DFT results

compound	space group	system	method	result
Al<sub>2</sub>InO<sub>6</sub>Sc(010) slab	P2<sub>1</sub>/c	5.1 Å thin film	GGA-PBE	surface formation energy 0.81 J/m2
CaCu<sub>5</sub>	P6/mmm	-	GGA-PBEsol	ΔE<sub>f</sub> -0.10 eV per atom